DFT results

Calculations on the point defect Ag(Ti) in tetragonal SrTiO₃ (charge 0, spin 1/2, about C1 symmetry, nucleus: Ag with 6 O at 1.97 to 2.11 Å, part of the defect and with the most spin) with DD-PBE0 on HSE06 geometries (remark: transition-metal guests' couplings missed their lab check; this charge is never the stable one; some of the distortion may be the host's own; the orbital term is left out, and may be large) yield an axial ¹⁰⁷Ag hyperfine coupling b (A∥ = a + 2b) of -25.7 MHz.
Calculations on the point defect Agᵢ in α-Al₂O₃ (charge +2, spin 1/2, about Ci symmetry, nucleus: Ag with 6 O at 2.07 to 2.18 Å and 2 Al at 2.30 Å, part of the defect and with the most spin) with HSE06 (remark: transition-metal guests' couplings missed their lab check; the orbital term is left out, and may be large) yield an axial ¹⁰⁷Ag hyperfine coupling b (A∥ = a + 2b) of 32.7 MHz.